Calculated properties

When the (100) surface of SrZn2InGa (space group I4mm) (4.4 Å film) is calculated with BEEF-vdW, the N(E) within ~0.2 eV of EF is 0.672 states/eV per atom.
When neutral As_Sb (site 5 of 6) in Ga2Al2AsSb3 (space group Cm) (48-atom supercell, referenced to the pure elements) is calculated with DFT-LDA (remark: doubtful: it includes the strain energy of another functional's geometry), the E_form is -0.25 eV.
When neutral V_Zn (site 3 of 4) in CdZnO2 (space group Cm) (32-atom supercell, referenced to the pure elements) is calculated with BEEF-vdW (remark: doubtful: it includes the strain energy of another functional's geometry), the E_form is 5.36 eV.
We ran HSE06 hybrid DFT on neutral V_Co in Sc2CoGa (space group Fm-3m) (32-atom supercell, referenced to the pure elements) (remark: not the ground state; doubtful: it includes the strain energy of another functional's geometry) and found that its E_form is 1.56 eV.